Calculated properties

G0W0 from r²SCAN gives YHf₃N₄ (R3̄m, No. 166) (start: r²SCAN) a hot-electron lifetime at 2 eV (G0W0) of 6.8 fs, an electron IMFP at 2 eV (G0W0) of 6.3 nm, a hot-hole lifetime at 2 eV (G0W0) of 6.2 fs, an inelastic mean free path (IMFP) of 2 eV holes from G₀W₀ of 5.2 nm and an electron IMFP at 5 eV (G0W0) of 1.1 nm.
G0W0 from r²SCAN gives Ti₂VPd (P4/mmm, No. 123) (start: r²SCAN) a hot-electron lifetime at 2 eV (G0W0) of 5.0 fs, an electron IMFP at 2 eV (G0W0) of 1.2 nm, a hot-hole lifetime at 2 eV (G0W0) of 2.6 fs, an inelastic mean free path (IMFP) of 2 eV holes from G₀W₀ of 0.9 nm and an electron IMFP at 5 eV (G0W0) of 0.6 nm.
G0W0 from r²SCAN predicts that Y₂Se (Cmcm, No. 63) has a hot-electron lifetime at 2 eV (G0W0) of 3.4 fs, an electron IMFP at 2 eV (G0W0) of 1.2 nm, an electron IMFP at 5 eV (G0W0) of 0.4 nm, a hot-hole lifetime at 2 eV (G0W0) of 1.0 fs and an inelastic mean free path (IMFP) of 2 eV holes from G₀W₀ of 0.4 nm.
G0W0 from r²SCAN gives Zr₂B₃ (Cmcm, No. 63) a hot-electron lifetime at 2 eV (G0W0) of 12.3 fs, an electron IMFP at 2 eV (G0W0) of 7.9 nm, an electron IMFP at 5 eV (G0W0) of 1.4 nm, a hot-hole lifetime at 2 eV (G0W0) of 8.1 fs and an inelastic mean free path (IMFP) of 2 eV holes from G₀W₀ of 2.3 nm.